Relaxed structures from a DFT study of Al(CH3)ClF adsorbed on Al-terminated D023-ZrAl3(110)

They can include metastable forms and reference structures, such as a clean host or a free molecule. Learned potentials proposed many of the starting structures, and made any amorphous part.

A slab (Al67CClFH3Zr18), relaxed in rev-vdW-DF2 with the first 48 atoms held:
91
Lattice="12.1265 0 0 -0.2084 12.1247 0 0 0 25" pbc="T T F"
Al 6.063 0 6
Al 0.993 1.01 6
Al 8.05 2.021 6
Al 2.979 3.031 6
Al 10.036 4.042 6
Al 4.966 5.052 6
Al -0.104 6.062 6
Al 6.952 7.073 6
Al 1.882 8.083 6
Al 8.938 9.094 6
Al 3.869 10.104 6
Al 10.925 11.114 6
Al 3.529 0.505 7.417
Zr 10.662 1.439 7.417
Zr 5.437 2.602 7.417
Al 0.444 3.537 7.417
Al 7.502 4.546 7.417
Zr 2.508 5.481 7.417
Zr 9.41 6.644 7.417
Al 4.416 7.579 7.417
Al 11.474 8.588 7.417
Zr 6.481 9.523 7.417
Zr 1.256 10.685 7.417
Al 8.389 11.62 7.417
Al 6.063 0 8.834
Al 0.993 1.01 8.834
Al 8.05 2.021 8.834
Al 2.979 3.031 8.834
Al 10.036 4.042 8.834
Al 4.966 5.052 8.834
Al -0.104 6.062 8.834
Al 6.952 7.073 8.834
Al 1.882 8.083 8.834
Al 8.938 9.094 8.834
Al 3.869 10.104 8.834
Al 10.925 11.114 8.834
Zr 3.451 0.581 10.25
Al 10.584 1.516 10.25
Al 5.515 2.525 10.25
Zr 0.522 3.46 10.25
Zr 7.423 4.623 10.25
Al 2.43 5.558 10.25
Al 9.488 6.567 10.25
Zr 4.495 7.502 10.25
Zr 11.396 8.665 10.25
Al 6.403 9.599 10.25
Al 1.334 10.608 10.25
Zr 8.467 11.543 10.25
Al 6.058 0.005 11.584
Al 8.052 2.024 11.585
Al 10.034 4.037 11.582
Al -0.1 6.062 11.576
Al 1.885 8.087 11.626
Al 3.869 10.098 11.555
Al 1.006 1.026 11.712
Al 2.968 3.026 11.718
Al 4.975 5.072 11.725
Al 6.931 7.054 11.722
Al 8.938 9.091 11.688
Al 10.916 11.098 11.71
Zr 5.453 2.606 13.045
Zr 9.413 6.621 13.037
Zr 6.467 9.535 13.047
Zr 10.667 1.432 13.062
Zr 2.491 5.496 13.058
Zr 1.282 10.688 13.06
Al 3.476 0.598 13.368
Al 0.5 3.483 13.392
Al 7.436 4.608 13.42
Al 4.44 7.545 13.439
Al 11.416 8.649 13.354
Al 8.481 11.533 13.464
Al 6.076 0.015 14.231
Al 8.057 2.013 14.238
Al 10.032 4.025 14.235
Al 12.005 6.034 14.219
Al 3.893 10.155 14.179
Al 1.83 8.04 14.385
Al 0.996 1.042 14.513
Al 2.971 3.031 14.533
Al 4.969 5.077 14.544
Al 6.931 7.06 14.539
Al 8.926 9.046 14.468
Al 10.968 11.128 14.636
Al 1.388 10.421 15.978
F 1.57 8.57 16.163
Cl 11.309 10.61 16.908
H 3.556 11.031 17.265
C 2.476 11.178 17.429
H 2.516 0.136 17.542
H 2.216 10.696 18.385

A slab (Al67CClFH3Zr18), relaxed in rev-vdW-DF2 with the first 48 atoms held:
91
Lattice="12.1265 0 0 -0.2084 12.1247 0 0 0 25" pbc="T T F"
Al 6.063 0 6
Al 0.993 1.01 6
Al 8.05 2.021 6
Al 2.979 3.031 6
Al 10.036 4.042 6
Al 4.966 5.052 6
Al -0.104 6.062 6
Al 6.952 7.073 6
Al 1.882 8.083 6
Al 8.938 9.094 6
Al 3.869 10.104 6
Al 10.925 11.114 6
Al 3.529 0.505 7.417
Zr 10.662 1.439 7.417
Zr 5.437 2.602 7.417
Al 0.444 3.537 7.417
Al 7.502 4.546 7.417
Zr 2.508 5.481 7.417
Zr 9.41 6.644 7.417
Al 4.416 7.579 7.417
Al 11.474 8.588 7.417
Zr 6.481 9.523 7.417
Zr 1.256 10.685 7.417
Al 8.389 11.62 7.417
Al 6.063 0 8.834
Al 0.993 1.01 8.834
Al 8.05 2.021 8.834
Al 2.979 3.031 8.834
Al 10.036 4.042 8.834
Al 4.966 5.052 8.834
Al -0.104 6.062 8.834
Al 6.952 7.073 8.834
Al 1.882 8.083 8.834
Al 8.938 9.094 8.834
Al 3.869 10.104 8.834
Al 10.925 11.114 8.834
Zr 3.451 0.581 10.25
Al 10.584 1.516 10.25
Al 5.515 2.525 10.25
Zr 0.522 3.46 10.25
Zr 7.423 4.623 10.25
Al 2.43 5.558 10.25
Al 9.488 6.567 10.25
Zr 4.495 7.502 10.25
Zr 11.396 8.665 10.25
Al 6.403 9.599 10.25
Al 1.334 10.608 10.25
Zr 8.467 11.543 10.25
Al 8.052 2.02 11.568
Al 10.039 4.045 11.616
Al -0.103 6.058 11.566
Al 1.877 8.085 11.586
Al 3.87 10.106 11.585
Al 5.853 12.12 11.583
Al 1.003 1.031 11.723
Al 2.959 3.014 11.722
Al 4.969 5.054 11.703
Al 6.942 7.053 11.722
Al 8.947 9.105 11.702
Al 10.914 11.109 11.713
Zr 10.643 1.456 13.047
Zr 5.44 2.582 13.038
Zr 1.272 10.689 13.043
Zr 2.497 5.493 13.05
Zr 9.437 6.644 13.063
Zr 6.483 9.513 13.065
Al 3.459 0.57 13.423
Al 0.468 3.504 13.431
Al 7.447 4.604 13.366
Al 11.425 8.678 13.364
Al 8.443 11.571 13.386
Al 4.502 7.495 13.482
Al 8.033 1.997 14.207
Al -0.086 6.108 14.2
Al 1.892 8.096 14.235
Al 3.873 10.102 14.238
Al 5.848 12.111 14.235
Al 9.997 4.021 14.377
Al 0.989 1.037 14.543
Al 2.956 3.021 14.54
Al 4.962 5.014 14.496
Al 8.945 9.135 14.479
Al 10.918 11.121 14.521
Al 6.971 7.066 14.654
Al 9.42 6.543 16.009
F 7.585 6.692 16.384
Cl 9.708 4.307 16.716
H 10.24 8.603 17.37
H 11.418 7.279 17.466
C 10.34 7.508 17.453
H 9.924 7.206 18.429

A slab (Al67CClFH3Zr18), relaxed in rev-vdW-DF2 with the first 48 atoms held:
91
Lattice="12.1265 0 0 -0.2084 12.1247 0 0 0 25" pbc="T T F"
Al 6.063 0 6
Al 0.993 1.01 6
Al 8.05 2.021 6
Al 2.979 3.031 6
Al 10.036 4.042 6
Al 4.966 5.052 6
Al -0.104 6.062 6
Al 6.952 7.073 6
Al 1.882 8.083 6
Al 8.938 9.094 6
Al 3.869 10.104 6
Al 10.925 11.114 6
Al 3.529 0.505 7.417
Zr 10.662 1.439 7.417
Zr 5.437 2.602 7.417
Al 0.444 3.537 7.417
Al 7.502 4.546 7.417
Zr 2.508 5.481 7.417
Zr 9.41 6.644 7.417
Al 4.416 7.579 7.417
Al 11.474 8.588 7.417
Zr 6.481 9.523 7.417
Zr 1.256 10.685 7.417
Al 8.389 11.62 7.417
Al 6.063 0 8.834
Al 0.993 1.01 8.834
Al 8.05 2.021 8.834
Al 2.979 3.031 8.834
Al 10.036 4.042 8.834
Al 4.966 5.052 8.834
Al -0.104 6.062 8.834
Al 6.952 7.073 8.834
Al 1.882 8.083 8.834
Al 8.938 9.094 8.834
Al 3.869 10.104 8.834
Al 10.925 11.114 8.834
Zr 3.451 0.581 10.25
Al 10.584 1.516 10.25
Al 5.515 2.525 10.25
Zr 0.522 3.46 10.25
Zr 7.423 4.623 10.25
Al 2.43 5.558 10.25
Al 9.488 6.567 10.25
Zr 4.495 7.502 10.25
Zr 11.396 8.665 10.25
Al 6.403 9.599 10.25
Al 1.334 10.608 10.25
Zr 8.467 11.543 10.25
Al 6.068 0 11.588
Al 8.054 2.024 11.569
Al 10.033 4.038 11.574
Al -0.105 6.056 11.588
Al 1.883 8.086 11.586
Al 3.865 10.102 11.586
Al 1.003 1.023 11.706
Al 2.986 3.035 11.685
Al 4.987 5.071 11.723
Al 6.933 7.053 11.723
Al 8.938 9.089 11.695
Al 10.909 11.103 11.714
Zr 5.462 2.591 13.044
Zr 2.504 5.505 13.038
Zr 9.419 6.617 13.043
Zr 6.458 9.527 13.04
Zr 10.665 1.439 13.093
Zr 1.249 10.688 13.061
Al 3.464 0.578 13.425
Al 0.54 3.462 13.374
Al 7.451 4.596 13.431
Al 4.475 7.521 13.409
Al 11.403 8.639 13.433
Al 8.467 11.525 13.383
Al 8.046 1.994 14.207
Al 10.066 4.048 14.214
Al -0.097 6.059 14.238
Al 1.879 8.096 14.24
Al 3.854 10.111 14.24
Al 5.856 12.116 14.236
Al 3.015 3.071 14.457
Al 4.983 5.071 14.541
Al 6.933 7.054 14.54
Al 8.906 9.056 14.475
Al 1.024 0.997 14.597
Al 10.939 11.052 14.609
Al 10.678 1.264 16.051
F 10.536 11.543 16.364
Cl 0.781 1.473 16.896
H 8.508 1.842 17.338
C 9.585 2.03 17.489
H 9.717 3.123 17.555
H 9.869 1.596 18.46

A slab (Al67CClFH3Zr18), relaxed in rev-vdW-DF2 with the first 48 atoms held:
91
Lattice="12.1265 0 0 -0.2084 12.1247 0 0 0 25" pbc="T T F"
Al 6.063 0 6
Al 0.993 1.01 6
Al 8.05 2.021 6
Al 2.979 3.031 6
Al 10.036 4.042 6
Al 4.966 5.052 6
Al -0.104 6.062 6
Al 6.952 7.073 6
Al 1.882 8.083 6
Al 8.938 9.094 6
Al 3.869 10.104 6
Al 10.925 11.114 6
Al 3.529 0.505 7.417
Zr 10.662 1.439 7.417
Zr 5.437 2.602 7.417
Al 0.444 3.537 7.417
Al 7.502 4.546 7.417
Zr 2.508 5.481 7.417
Zr 9.41 6.644 7.417
Al 4.416 7.579 7.417
Al 11.474 8.588 7.417
Zr 6.481 9.523 7.417
Zr 1.256 10.685 7.417
Al 8.389 11.62 7.417
Al 6.063 0 8.834
Al 0.993 1.01 8.834
Al 8.05 2.021 8.834
Al 2.979 3.031 8.834
Al 10.036 4.042 8.834
Al 4.966 5.052 8.834
Al -0.104 6.062 8.834
Al 6.952 7.073 8.834
Al 1.882 8.083 8.834
Al 8.938 9.094 8.834
Al 3.869 10.104 8.834
Al 10.925 11.114 8.834
Zr 3.451 0.581 10.25
Al 10.584 1.516 10.25
Al 5.515 2.525 10.25
Zr 0.522 3.46 10.25
Zr 7.423 4.623 10.25
Al 2.43 5.558 10.25
Al 9.488 6.567 10.25
Zr 4.495 7.502 10.25
Zr 11.396 8.665 10.25
Al 6.403 9.599 10.25
Al 1.334 10.608 10.25
Zr 8.467 11.543 10.25
Al 8.049 2.022 11.571
Al 10.037 4.042 11.61
Al -0.104 6.06 11.603
Al 1.88 8.085 11.566
Al 3.871 10.107 11.583
Al 5.853 12.122 11.582
Al 1.003 1.03 11.722
Al 2.961 3.021 11.721
Al 4.977 5.065 11.716
Al 6.947 7.056 11.711
Al 8.957 9.102 11.719
Al 10.912 11.101 11.718
Zr 5.433 2.589 13.044
Zr 2.504 5.501 13.044
Zr 1.268 10.69 13.044
Zr 10.643 1.44 13.05
Zr 9.433 6.622 13.073
Zr 6.488 9.514 13.056
Al 3.454 0.579 13.436
Al 0.45 3.533 13.426
Al 7.448 4.577 13.355
Al 4.485 7.514 13.404
Al 11.441 8.641 13.359
Al 8.457 11.544 13.407
Al 8.024 1.968 14.21
Al 1.922 8.108 14.203
Al 3.877 10.113 14.234
Al 5.846 12.113 14.233
Al 9.972 3.96 14.354
Al -0.056 6.131 14.355
Al 0.983 1.044 14.541
Al 2.945 3.045 14.54
Al 4.979 5.054 14.535
Al 6.949 7.066 14.525
Al 8.95 9.092 14.539
Al 10.923 11.094 14.543
Al 9.59 6.248 16.016
F 9.696 4.387 16.144
Cl 11.845 6.425 16.698
H 7.53 6.631 17.564
C 8.616 6.815 17.628
H 8.752 7.889 17.831
H 8.995 6.257 18.5

A slab (Al67CClFH3Zr18), relaxed in rev-vdW-DF2 with the first 48 atoms held:
91
Lattice="12.1265 0 0 -0.2084 12.1247 0 0 0 25" pbc="T T F"
Al 6.063 0 6
Al 0.993 1.01 6
Al 8.05 2.021 6
Al 2.979 3.031 6
Al 10.036 4.042 6
Al 4.966 5.052 6
Al -0.104 6.062 6
Al 6.952 7.073 6
Al 1.882 8.083 6
Al 8.938 9.094 6
Al 3.869 10.104 6
Al 10.925 11.114 6
Al 3.529 0.505 7.417
Zr 10.662 1.439 7.417
Zr 5.437 2.602 7.417
Al 0.444 3.537 7.417
Al 7.502 4.546 7.417
Zr 2.508 5.481 7.417
Zr 9.41 6.644 7.417
Al 4.416 7.579 7.417
Al 11.474 8.588 7.417
Zr 6.481 9.523 7.417
Zr 1.256 10.685 7.417
Al 8.389 11.62 7.417
Al 6.063 0 8.834
Al 0.993 1.01 8.834
Al 8.05 2.021 8.834
Al 2.979 3.031 8.834
Al 10.036 4.042 8.834
Al 4.966 5.052 8.834
Al -0.104 6.062 8.834
Al 6.952 7.073 8.834
Al 1.882 8.083 8.834
Al 8.938 9.094 8.834
Al 3.869 10.104 8.834
Al 10.925 11.114 8.834
Zr 3.451 0.581 10.25
Al 10.584 1.516 10.25
Al 5.515 2.525 10.25
Zr 0.522 3.46 10.25
Zr 7.423 4.623 10.25
Al 2.43 5.558 10.25
Al 9.488 6.567 10.25
Zr 4.495 7.502 10.25
Zr 11.396 8.665 10.25
Al 6.403 9.599 10.25
Al 1.334 10.608 10.25
Zr 8.467 11.543 10.25
Al 1.88 8.082 11.547
Al 6.057 -0.001 11.577
Al 8.053 2.022 11.585
Al 10.033 4.038 11.585
Al -0.104 6.058 11.574
Al 3.867 10.101 11.622
Al 1.004 1.017 11.704
Al 2.968 3.016 11.715
Al 4.982 5.069 11.723
Al 6.93 7.064 11.729
Al 8.935 9.1 11.712
Al 10.907 11.098 11.72
Zr 5.454 2.603 13.04
Zr 2.503 5.483 13.044
Zr 9.412 6.627 13.043
Zr 1.254 10.652 13.045
Zr 10.672 1.431 13.068
Zr 6.459 9.546 13.069
Al 3.487 0.549 13.339
Al 0.511 3.475 13.404
Al 7.438 4.613 13.421
Al 11.372 8.661 13.381
Al 4.462 7.554 13.458
Al 8.477 11.541 13.479
Al 6.087 0.025 14.22
Al 8.059 2.025 14.237
Al 10.038 4.029 14.237
Al 12.012 6.046 14.213
Al 1.852 8.021 14.162
Al 3.853 10.181 14.408
Al 1.029 1.025 14.49
Al 2.984 3.005 14.526
Al 4.974 5.067 14.544
Al 8.922 9.073 14.524
Al 6.934 7.066 14.551
Al 10.953 11.164 14.679
Al 1.112 10.043 15.916
F 11.646 10.887 16.43
Cl 3.224 10.724 16.723
H -0.014 7.913 16.928
H 1.758 7.715 17.052
C 0.936 8.447 17.086
H 0.924 8.855 18.114
